Simulation summary

Within HSE06, ScZnAlGe₂ (P3m1, trigonal) is found to have a computed Eg of 0.0 eV.

Within r2SCAN, IrTeCl₂ (C2/m, monoclinic) is found to have a computed Eg of 1.2 eV.

C₁₂H₄B₂Br₂Cl₄ (C2/c, monoclinic) was studied in HSE06, where its computed Eg equals 2.7 eV.

Cu₂MnBr₄ (I4̄2m, tetragonal) was studied in HSE06, where its computed Eg equals 2.9 eV.